Q: What does r2SCAN meta-GGA give for HgSn(BO<sub>3</sub>)<sub>2</sub> (space group R-3, No. 148)?
A: The density is 6.57 g/cm^3 and the cohesive energy per atom is 5.24 eV/atom.

Q: What does r2SCAN+rVV10 give for Ge2SiO4(BO3) (space group P2)?
A: The density is 2.98 g/cm^3 and the cohesive energy per atom is 5.75 eV/atom.

Task: estimate the r2SCAN+rVV10 result for Sb<sub>2</sub>O<sub>3</sub> (space group Ama2, No. 40).
Answer: density 5.33 g/cm^3 and cohesive energy per atom 4.24 eV/atom
Experiment gives Sb2O3 (phase not stated) a cohesive energy of 4.0547 eV per atom (0 K). Experiment gives Sb2O3 (valentinite, Pccn) a density of 5.67 g/cm³.

Task: estimate the r2SCAN meta-GGA result for Sr<sub>4</sub>I<sub>5</sub>F<sub>3</sub> (space group P-62m, No. 189).
Answer: density 4.86 g/cm^3, E<sub>hull</sub> (compound itself excluded from the hull) 99 meV atom⁻¹ and cohesive energy per atom 4.09 eV/atom

Q: What does r2SCAN+rVV10 give for ZrO<sub>2</sub> (space group Pca2<sub>1</sub>, No. 29)?
A: The density is 6.03 g/cm^3, the E<sub>hull</sub> (compound itself excluded from the hull) is 11 meV atom⁻¹ and the cohesive energy per atom is 7.68 eV/atom.
Measurements on ZrO2 (monoclinic baddeleyite, P21/c) find a density of 5850 kg/m³ (298 K). Measurements on ZrO2 (monoclinic, P21/c) find a cohesive energy of 7.63 eV per atom (atomization enthalpy at 298 K, thermochemical cycle).

Task: estimate the r2SCAN meta-GGA result for VWP2 (space group P63/mmc).
Answer: density 8.89 g/cm^3, E<sub>hull</sub> (compound itself excluded from the hull) -34 meV atom⁻¹, cohesive energy per atom 5.56 eV/atom and total density of states (TDOS) at E<sub>F</sub> 0.56 per eV per atom

Task: estimate the DFT (PBEsol) result for NaLi<sub>2</sub>BN<sub>2</sub> (space group I4/mmm, No. 139).
Answer: density 2.02 g/cm^3

Task: estimate the r2SCAN+rVV10 result for KSnCl<sub>3</sub> (space group R3c, No. 161).
Answer: density 2.70 g/cm^3, E<sub>hull</sub> (compound itself excluded from the hull) 47 meV atom⁻¹ and cohesive energy per atom 3.29 eV/atom

Task: estimate the DFT (PBEsol) result for LaCuAl4Si2 (space group P4/mmm).
Answer: density 4.30 g/cm^3 and total density of states (TDOS) at E<sub>F</sub> 0.41 per eV per atom

Q: What does r2SCAN+rVV10 give for BaIn2Br4 (space group Pmmn)?
A: The density is 4.74 g/cm^3, the E<sub>hull</sub> (compound itself excluded from the hull) is 46 meV atom⁻¹ and the cohesive energy per atom is 3.39 eV/atom.

Q: What does r2SCAN meta-GGA give for Ca<sub>3</sub>Cd(TeO<sub>3</sub>)<sub>4</sub> (space group P-1, No. 2)?
A: The density is 5.21 g/cm^3 and the cohesive energy per atom is 4.41 eV/atom.

Task: estimate the r2SCAN meta-GGA result for Cs2TeSeS (space group Cm).
Answer: density 4.36 g/cm^3, E<sub>hull</sub> (compound itself excluded from the hull) 30 meV atom⁻¹ and cohesive energy per atom 2.81 eV/atom

Q: What does DFT (PBEsol) give for LaCo<sub>2</sub>NiB<sub>2</sub> (space group Cmmm, No. 65)?
A: The density is 8.35 g/cm^3 and the total density of states (TDOS) at E<sub>F</sub> is 0.36 per eV per atom.

Task: estimate the r2SCAN meta-GGA result for LaTiSbO6 (space group P312).
Answer: density 5.48 g/cm^3, E<sub>hull</sub> (compound itself excluded from the hull) 8 meV atom⁻¹ and cohesive energy per atom 5.98 eV/atom

Q: What does r2SCAN+rVV10 give for α-LiGaO<sub>2</sub>?
A: The density is 5.18 g/cm^3, the E<sub>hull</sub> (compound itself excluded from the hull) is 18 meV atom⁻¹ and the cohesive energy per atom is 4.82 eV/atom.
In experiments on LiGaO2 (phase not stated), the density is 4187 kg/m³ (single crystal, orthorhombic 2mm).

Task: estimate the DFT (PBE) result for HfCrB<sub>4</sub> (space group Cmmm, No. 65).
Answer: density 8.50 g/cm^3, E<sub>hull</sub> (compound itself excluded from the hull) 35 meV atom⁻¹, cohesive energy per atom 6.60 eV/atom and total density of states (TDOS) at E<sub>F</sub> 0.30 per eV per atom